Computed values

At the DFT-LDA level, Ta2MoSe2Te4 (space group P3m1, no. 156) shows a N(E) within ~0.2 eV of EF of 0.748 states/eV per atom.

At the DFT-LDA level, SnTe2 (space group Pa-3) (started as Pbca) (remark: doubtful) shows a N(E) within ~0.4 eV of EF of 0.551 states/eV per atom.

According to SCAN, SnSe2 (space group C2/c) has a calculated direct band gap of 0.403 eV. Measurements on SnSe2 (CdI2 type, P-3m1) find a smallest direct gap of 1.62 eV (single crystal, 300 K, forbidden direct transitions, optical absorption edge).

According to GGA-PBEsol, Ta3Pd2 (space group I4/mmm, no. 139) (-3% biaxial strain in the (100) plane) has a N(E) within ~0.2 eV of EF of 0.733 states/eV per atom, a strain energy per atom of 17.72 meV/atom and a mean in-plane stress (negative in compression) of -5.481 GPa.

At the MS0 level, AuPbBi (space group P3m1) (+2% biaxial strain in the (0001) plane, other dimensions held) shows a N(E) within ~0.2 eV of EF of 0.413 states/eV per atom, a Fermi velocity averaged over the Fermi surface of 9.013 10⁵ m/s and a mean in-plane stress (negative in compression) of 1.492 GPa.

According to r2SCAN+rVV10, Sn2ZrS4Te2 (space group P-3m1, no. 164) (at 4 GPa) has a ΔV/V0 of -9.412 %.

According to r2SCAN meta-GGA, AgInS2 (space group Amm2) has a heat of formation of -0.48 eV atom⁻¹.

At the GGA-PBEsol level, FePdSb (space group P4/nmm, no. 129) (spins parallel) shows a N(E) within ~0.4 eV of EF of 0.794 states/eV per atom, a spin polarization around the Fermi energy of -35.23 % and a largest atomic spin magnetic moment of 2.434 μB.

According to r2SCAN meta-GGA, Rb2CdTiO4 (space group I-4) has a bulk modulus K of 47 GPa.

According to HSE12s, Ir2Ni (space group P-3m1, no. 164) (-0.75% biaxial strain in the (11-20) plane) has a calculated bandgap of 0.00 eV.

At the MACE-MPA-0 (machine-learned potential) level, Ba4Zr3Se10 (space group I4/mmm) shows a heat of formation of -1.65 eV atom⁻¹.

According to r2SCAN-L, TaV2S4Se2 (space group P3m1, no. 156) (remark: doubtful: it includes the strain energy of another functional's geometry) has a heat of formation of -0.93 eV atom⁻¹.

According to GGA-PBEsol, MgIn2P2 (space group P6_3/mmc, no. 194) has a N(E) within ~0.2 eV of EF of 0.064 states/eV per atom, a G_VRH of 32.99 GPa, a polycrystalline Young's modulus (Hill) of 84.05 GPa, an elastic stiffness c11 of 111.5 GPa, an elastic stiffness c12 of 37.78 GPa and an elastic stiffness c13 of 32.84 GPa.

According to r2SCAN meta-GGA, Lu2Sc3GaN6 (space group Pm) has a heat of formation of -1.78 eV atom⁻¹.

According to GGA-PBEsol, Zr2HgGa (space group P4/mmm) has a V/N of 19.2 Å3/atom.

According to GGA-PBEsol, CaY2GaO (space group P4/mmm, no. 123) has a bulk modulus K of 81 GPa.

At the OFR2 level, WPt3Se8 (space group C2/m) (remark: doubtful: it includes the strain energy of another functional's geometry) shows a heat of formation of -0.32 eV atom⁻¹.

At the rSCAN level, TlHBr2 (space group I4/mcm, no. 140) (remark: doubtful: it includes the strain energy of another functional's geometry) shows a heat of formation of -0.72 eV atom⁻¹.

At the SevenNet-l3i5 (machine-learned potential) level, MoMn2Al5 (space group I4/mmm) (remark: without LO-TO splitting) shows an ω_max(Γ) of 347 cm⁻¹.

At the r2SCAN meta-GGA level, Ca2CoPO6 (space group Fm-3m, no. 225) (remark: doubtful: the run may have ended in a false, metastable or unconverged electronic or spin state) shows a lowest Γ-point phonon frequency excluding acoustic modes (imaginary reported as negative) of -786.1 cm⁻¹.

At the optB88-vdW level, Ca3Au2Zn2Sb4 (space group P-3m1, no. 164) (-1.2% biaxial strain in the (0001) plane) shows a N(E) within ~0.4 eV of EF of 0.153 states/eV per atom.

According to TM, C26H18N4Ni (space group Cmc21) (at 1.5 GPa) has an electron effective mass m* of 2.14 m_0.

At the PBEsol+DMFT level, Ru2CoPt4Cu (space group P4/mmm, no. 123) shows a calculated bandgap of 0.00 eV.

According to r2SCAN+D3(BJ), Li2IrBr2Cl4 (space group P-1, no. 2) (+2% biaxial strain in the (001) plane, other dimensions held) has a N(E) within ~0.2 eV of EF of 0.790 states/eV per atom, a strain energy per atom of 3.207 meV/atom and a mean in-plane stress (negative in compression) of 1.268 GPa.

According to HSE06 hybrid DFT, Li5PO (space group P4/mmm, no. 123) has an electron effective mass m* of 0.47 m_0.

According to r2SCAN meta-GGA, In3B2P5 (space group R-3m, no. 166) has a V/N of 19.7 Å3/atom.

At the HSE06 hybrid DFT level, SrYF5 (space group P4/mmm, no. 123) shows a calculated bandgap of 8.66 eV.

At the mBJ level, MoSbF6 (space group R-3, no. 148) (on the lattice of MoBiF6) shows a largest atomic spin magnetic moment of 2.677 μB.

According to MACE-MPA-0 (machine-learned potential), KLiSeO4 (space group I-4m2, no. 119) has a V/N of 24.3 Å3/atom.

At the HSE06+D3(BJ) level, C11H7N (space group P21) (+0.75% biaxial strain in the (001) plane) shows an electron effective mass m* of 2.86 m_0.

According to r2SCAN meta-GGA, ScAu3O6 (space group P-1) has a calculated bandgap of 1.23 eV.

At the WC level, MnCu3Zn4 (space group P4/mmm, no. 123) shows a N(E) within ~0.2 eV of EF of 0.346 states/eV per atom, a spin polarization around the Fermi energy of -18.69 % and a largest atomic spin magnetic moment of 2.590 μB.